BaO3 (space group Aea2, orthorhombic) by DFT-r2SCAN => excess energy of the non-polar reference phase over the polar crystal 745 meV atom⁻¹
potassium hexahydro-closo-hexaborate (space group Fm-3m, cubic), conduction electrons by HSE06+SOC => (S²σ/τ)_max at T = 300 K 17 ×10¹⁰ W/(m K² s), (S²σ/τ)_max at T = 600 K 53 ×10¹⁰ W/(m K² s), (S²σ/τ)_max at T = 900 K 82 ×10¹⁰ W/(m K² s)
RuAsP (space group Pmn21) by r2SCAN+SOC (remark: The undoped crystal's own electrons and holes change the coefficient by 10 μV/K or more up to 10¹⁹ per cm³ at 600 K and up to 10²⁰ at 900 K, and the second set's often at heavier doping and lower temperature too. Those values hang on the gap, and on giving electrons and holes the same relaxation time. r2SCAN usually makes a gap too narrow. HSE06 gives these bands a gap of 0.95 eV) => relaxation-time-normalized electrical conductivity of the undoped crystal at 300 K 0.00028 ×10¹⁸ per Ω m s, relaxation-time-normalized electrical conductivity of the undoped crystal at 600 K 0.083 ×10¹⁸ per Ω m s, relaxation-time-normalized electrical conductivity of the undoped crystal at 900 K 0.77 ×10¹⁸ per Ω m s
MgS2O7 (space group P-1), holes by HSE06+SOC (remark: The holes are so heavy that they may hop rather than move in bands, which the calculation assumes) => thermopower S with 1e+18 carriers/cm³ at 600 K 779 μV/K, thermopower S with 1e+19 carriers/cm³ at 600 K 580 μV/K, thermopower S with 1e+20 carriers/cm³ at 600 K 381 μV/K, thermopower S with 1e+21 carriers/cm³ at 600 K 178 μV/K